* monoclinic Ru₄Pd₂Ni₂Si₅Ge₃ [Cm]: WC mean density of states in a window of roughly ±0.4 eV centred on EF 0.348 states/eV per atom
* (101̄0) rhombohedral PdNiCu₂ surface [R3̄m], 5.2-Å-thick slab: HSE06 mean density of states in a window of roughly ±0.2 eV centred on EF 0.286 states/eV per atom, spin polarization ratio near the Fermi energy -10.45 %, maximum atom-resolved spin moment 0.996 Bohr magnetons
* tetragonal ordered In₀.₂₅Al₀.₇₅P [P4̄m2], Hg on the Al site (Hg_Al) (site 1 of 2), 1 of 12 replaced: LDA (remark: doubtful: it includes the strain energy of another functional's geometry) ΔE_sub 2.3 eV
* HfZr5TiN7 [Cm], O substituting for N (site 6 of 7), 1 in 21: LDA (remark: doubtful: it includes the strain energy of another functional's geometry) ΔE_sub -1.2 eV
* CoFCl, neutral Cl vacancy (V_Cl) in a sheet, supercell size: 36 atoms: PBEsol VBM depth below vacuum 5.5 eV
* orthorhombic Ti₈Cd₂CuAg [Pmm2]: HSE06 mean density of states in a window of roughly ±0.4 eV centred on EF 0.581 states/eV per atom
* Nb2W6Mo3 [C2/m]: PET-MAD-S 1.6 (machine-learned potential) formation energy 0.0 eV atom⁻¹
* (101̄0) hexagonal Hf₆AgSb₂ surface [P6̄2m], 6.7-Å-thick slab: PBEsol calculated energy gap 0.0 eV
* In5Bi [R32]: PBEsol mean density of states in a window of roughly ±0.2 eV centred on EF 0.468 states/eV per atom, C11 70.22 GPa, C12 46.83 GPa, C13 23.88 GPa, C33 71.02 GPa, C44 -6.40 GPa
* beta-B₃Si, Ni on the Si site (Ni_Si) (site 1 of 2), 1 of 8 replaced: WC (remark: doubtful: the moment doesn't fit the electron count, so bands are partly filled on this k-mesh) net μ_spin per cell 1.576 Bohr magnetons, maximum atom-resolved spin moment 0.601 Bohr magnetons
* (101̄1) hexagonal Ca₅Pb₃ surface [P6₃/mcm], 13.0-Å-thick slab: PET-OMat-S (machine-learned potential) surface energy γ 0.5 J m⁻²
* Sr2Cu [I4/mcm], (101) surface, 10.3 Å film: PET-OMat-S (machine-learned potential) (remark: doubtful: the cells may differ in a second way, such as a distortion that only some of them made, so their differences needn't come from the stated change) surface energy γ 0.3 J m⁻²
* (112̄0) rhombohedral Sr₂P surface [R3̄m], 11.1-Å-thick slab: r2SCAN mean NN distance 2.925 Å, distance between the top and bottom atomic planes of the slab 8.803 Å, minimum distance between any two atoms 2.846 Å
* hexagonal LaB₈ [P6/mmm]: r2SCAN mean density of states in a window of roughly ±0.4 eV centred on EF 0.364 states/eV per atom
* ScAuSn, (10-10) film, about 8 Å thick (on the ordered crystal's own axes), with Ag for the outermost Au: LDA mean density of states in a window of roughly ±0.2 eV centred on EF 0.700 states/eV per atom
* VCrFe2 [F-43m], W substituting for Cr, 1 in 8: PBEsol mean density of states in a window of roughly ±0.4 eV centred on EF 1.058 states/eV per atom, spin polarization ratio near the Fermi energy 22.52 %, net μ_spin per cell 24.2 Bohr magnetons, maximum atom-resolved spin moment 1.849 Bohr magnetons
* (110) tetragonal FePt₄Pd surface [P4/mmm], 3.9-Å-thick slab: r2SCAN (remark: doubtful) E_vac − EF 5.4 eV
* orthorhombic Mo₃Pd₁₃ [Amm2], neutral Mo vacancy (V_Mo) (next to 1 Mo and 11 Pd), supercell of 32 atoms, under molybdenum-rich conditions: r2SCAN formation energy E_f 1.4 eV
* triclinic CaPdGa₁₁ [P1̄]: r2SCAN lattice parameter a 5.177 Å, unit-cell edge length b 6.622 Å, lattice constant c 7.869 Å
* orthorhombic ordered GaTe₀.₂₅Se₀.₇₅ [Pmn2₁], neutral Ga vacancy (V_Ga) (site 3 of 4), supercell size: 32 atoms: PBEsol+D3(BJ) calculated maximum gap around the Fermi energy 0.528 eV, calculated energy of the lowest unoccupied state relative to the highest occupied state 0.000 eV
* rhombohedral PtPd₃Ga₄ [R3], neutral Pd vacancy (V_Pd), 32-atom host supercell, chemical potentials taken from the elemental phases: HSE06 (remark: doubtful: it includes the strain energy of another functional's geometry) formation energy E_f 2.0 eV
* (001) monoclinic NbV₂Ga₂ surface [C2/m], 4.8-Å-thick slab: r2SCAN net magnetic moment μ 0.8 Bohr magnetons per atom
* tetragonal BeCdSn₂As₄ [I4̄2m], neutral Be vacancy (V_Be), 32-atom host supercell, chemical potentials taken from the elemental phases: vdW-DF3-opt2 (remark: doubtful: it includes the strain energy of another functional's geometry) formation energy E_f 1.9 eV
* tetragonal Ti₂IrGe₂ [P4/mnc], neutral H at an interstitial site (Hᵢ), 40-atom host supercell, chemical potentials taken from the elemental phases: r2SCAN+SOC formation energy E_f 0.1 eV
* (100) orthorhombic AgAlS₂ surface [Pna2₁], 6.6-Å-thick slab: r2SCAN+D4 VBM depth below vacuum 5.8 eV
* TiCu3Al2 [P63/mmc]: HSE06 (remark: doubtful: it includes the strain energy of another functional's geometry) formation energy -0.2 eV atom⁻¹
* Hf3Ni2Si4 [C2/m]: PBEsol V/N 15 A^3/atom
* (001) orthorhombic TlCdBr₃ surface [Pnma], 22.8-Å-thick slab: r2SCAN VBM depth below vacuum 6.5 eV
* Ti₂CSi MAX phase, Sn on the Si site (Sn_Si), 1 of 8 replaced: LDA (remark: doubtful: it includes the strain energy of another functional's geometry) ΔE_sub 0.6 eV
* tetragonal KBH₄, Sn on the B site (Sn_B), 1 of 8 replaced: HSE06 calculated maximum gap around the Fermi energy 3.225 eV, calculated energy of the lowest unoccupied state relative to the highest occupied state 1.047 eV, net μ_spin per cell 1 Bohr magnetons, maximum atom-resolved spin moment 0.242 Bohr magnetons
* Mg2SSe [Pmmn], (100) surface, 9.4 Å film: r2SCAN surface energy γ 1.0 J m⁻²
* (100) orthorhombic ordered Ge₀.₅Si₀.₅C surface [Ama2], 13.2-Å-thick slab: LDA E_vac − EF 4.9 eV